According to r2SCAN+rVV10 shifted to the HSE06 gap, C32H28CuN4O8 in P-1 has a theoretical onset above band gap of 0.38 eV, an onset of direct absorption at 10 per μm of 2.51 eV, a direct absorption at 589 nm of 0.00 per μm and an efficiency of an ideal solar cell 0.5 μm thick by direct absorption of 11.2 %.

According to r2SCAN shifted to the HSE06 gap, LiAgHgCl₄ in Imma has a theoretical onset above band gap of 0.37 eV, an onset of direct absorption at 10 per μm of 3.45 eV, a direct absorption at 589 nm of 0.00 per μm and an efficiency of an ideal solar cell 0.5 μm thick by direct absorption of 7.0 %.

At the r2SCAN+rVV10 shifted to the HSE06 gap level, Tl₄PaS₄ in C2/m shows a theoretical onset above band gap of 0.05 eV, an onset of direct absorption at 10 per μm of 3.82 eV, a direct absorption at 589 nm of 3.2 per μm and an efficiency of an ideal solar cell 0.5 μm thick by direct absorption of 27.5 %.

At the r2SCAN shifted to the HSE06 gap level, Li₂PbNpSe₄ in P2/m shows a theoretical onset above band gap of 0.26 eV, an onset of direct absorption at 10 per μm of 2.81 eV, a direct absorption at 589 nm of 4.4 per μm and an efficiency of an ideal solar cell 0.5 μm thick by direct absorption of 24.0 %.

According to r2SCAN+rVV10 shifted to the HSE06 gap, SiTe in Cmc2₁ has a theoretical onset above band gap of 0.45 eV, an onset of direct absorption at 10 per μm of 1.75 eV and an efficiency of an ideal solar cell 0.5 μm thick by direct absorption of 23.1 %.

At the r2SCAN shifted to the HSE06 gap level, CaAgGe₂O₆ in C2/c shows a theoretical onset above band gap of 0.10 eV, an onset of direct absorption at 10 per μm of 2.50 eV, a direct absorption at 589 nm of 0.69 per μm and an efficiency of an ideal solar cell 0.5 μm thick by direct absorption of 16.7 %.

According to r2SCAN+rVV10 shifted to the HSE06 gap, Na₃PmTb₂Te₆ in C2/m (remark: 4f levels left out) has a theoretical onset above band gap of 1.05 eV, an onset of direct absorption at 10 per μm of 2.86 eV, a direct absorption at 589 nm of 0.00 per μm and an efficiency of an ideal solar cell 0.5 μm thick by direct absorption of 4.4 %.

According to r2SCAN+rVV10 shifted to the HSE06 gap, C₁₃H₁₁ClCuN₃ in Cmc2₁ has a theoretical onset above band gap of 0.29 eV, an onset of direct absorption at 10 per μm of 3.19 eV, a direct absorption at 589 nm of 0.00 per μm and an efficiency of an ideal solar cell 0.5 μm thick by direct absorption of 8.6 %.

According to r2SCAN+U shifted to the HSE06 gap, Mn2O(PO4) in C2/c has a theoretical onset above band gap of 0.11 eV, an onset of direct absorption at 10 per μm of 2.17 eV and an efficiency of an ideal solar cell 0.5 μm thick by direct absorption of 18.8 %.

At the r2SCAN shifted to the HSE06 gap level, AuGe₁₂Si₁₆P₃ in P1 shows a theoretical onset above band gap of 0.41 eV, an onset of direct absorption at 10 per μm of 1.81 eV, a direct absorption at 589 nm of 18 per μm and an efficiency of an ideal solar cell 0.5 μm thick by direct absorption of 10.0 %.

According to r2SCAN+rVV10 shifted to the HSE06 gap, Sr4SbAsBr2 in P2/m has a theoretical onset above band gap of 0.11 eV, an onset of direct absorption at 10 per μm of 2.32 eV, a direct absorption at 589 nm of 4.5 per μm and an efficiency of an ideal solar cell 0.5 μm thick by direct absorption of 26.0 %.

At the r2SCAN+rVV10 shifted to the HSE06 gap level, SnSiSe4 in P-42c shows a theoretical onset above band gap of 0.25 eV, an onset of direct absorption at 10 per μm of 2.80 eV, a direct absorption at 589 nm of 4.1 per μm and an efficiency of an ideal solar cell 0.5 μm thick by direct absorption of 25.7 %.